DFT results

diffusion Monte Carlo on cohesion (with LDA's fixed nodes) gives cotunnite-type calcium dihydride (Pnma, No. 62) a DMC atomization energy per atom of 2.86 eV atom⁻¹. When it is measured, the cohesive energy is 2.75 eV per atom.
diffusion Monte Carlo on cohesion (with LDA's fixed nodes) predicts that α-aluminum trifluoride (R3̄c, No. 167) has a DMC atomization energy per atom of 5.47 eV atom⁻¹. As measured, AlF3 (R-3c) has a cohesive energy of 510 kcal/mol (298 K).
diffusion Monte Carlo on cohesion (with LDA's fixed nodes) predicts that BaGe₆N₈ (Imm2, No. 44) has a DMC atomization energy per atom of 4.66 eV atom⁻¹.
diffusion Monte Carlo on cohesion (with LDA's fixed nodes) predicts that Ca₅TeS₄ (I4/mmm, No. 139) has a DMC atomization energy per atom of 4.57 eV atom⁻¹.
diffusion Monte Carlo on cohesion (with LDA's fixed nodes) predicts that magnesium telluride (MgTe) (F4̄3m, No. 216) has a DMC atomization energy per atom of 3.12 eV atom⁻¹. Experiment gives MgTe (phase not stated) a cohesive energy of 132 kcal/mol (four-coordinate structure).
diffusion Monte Carlo on cohesion (with LDA's fixed nodes) predicts that dipotassium triselenide (K₂Se₃) (Cmc2₁, No. 36) has a DMC atomization energy per atom of 2.82 eV atom⁻¹.
diffusion Monte Carlo on cohesion (with LDA's fixed nodes) gives Sr₃CaO₄ (Pm3̄m, No. 221) a DMC atomization energy per atom of 5.20 eV atom⁻¹.
diffusion Monte Carlo on cohesion (with LDA's fixed nodes) gives fluoborite (Mg₃(BO₃)F₃) a DMC atomization energy per atom of 5.55 eV atom⁻¹.
diffusion Monte Carlo on cohesion (with LDA's fixed nodes) predicts that K2CaP2O6 (C2/m) has a DMC atomization energy per atom of 5.14 eV atom⁻¹.
diffusion Monte Carlo on cohesion (with LDA's fixed nodes) predicts that (NH4)2(H3PO4)(SO4) (Pc) has a DMC atomization energy per atom of 3.95 eV atom⁻¹.
diffusion Monte Carlo on cohesion (with LDA's fixed nodes) predicts that BYF (BaY₂F₈) (I222, No. 23) has a DMC atomization energy per atom of 5.98 eV atom⁻¹.
diffusion Monte Carlo on cohesion (with LDA's fixed nodes) predicts that Ca3Al2P4 (C2/c) has a DMC atomization energy per atom of 4.03 eV atom⁻¹.